Calculated properties

## Sn2B2O5 (P1, #1)
DFT-r2SCAN results
nearest-neighbour B–O distance: 1.37 Å
nearest-neighbour Sn–O distance: 2.12 Å

## Rb2KHgF5 (Immm)
DFT-r2SCAN results
nearest-neighbour Hg–F distance: 2.22 Å
nearest-neighbour Rb–F distance: 2.71 Å
nearest-neighbour K–F distance: 3.15 Å

## Ga9Mn13 (C2/m, #12)
DFT-r2SCAN results
nearest-neighbour Mn–Ga distance: 2.54 Å
shortest Mn–Mn distance: 2.63 Å

## InCdRb2Br5 (Cmc21, #36)
r2SCAN+rVV10 results
nearest-neighbour Cd–Br distance: 2.66 Å
nearest-neighbour In–Br distance: 3.00 Å
nearest-neighbour Rb–Br distance: 3.32 Å

## In4Pt3 (R-3m, #166)
DFT-r2SCAN results
nearest-neighbour Pt–In distance: 2.69 Å
shortest Pt–Pt distance: 2.77 Å

## BiIn3Te6 (P21/m)
r2SCAN+rVV10 results
nearest-neighbour In–Te distance: 2.79 Å
nearest-neighbour Bi–Te distance: 3.00 Å

## Pd2TiSr (P4/mmm, #123)
DFT-r2SCAN results
nearest-neighbour Ti–Pd distance: 2.70 Å
shortest Sr–Sr distance: 3.29 Å

## Ag3Te2S (Cmcm, #63)
r2SCAN+rVV10 results
nearest-neighbour Ag–S distance: 2.50 Å
shortest Te–Te distance: 2.71 Å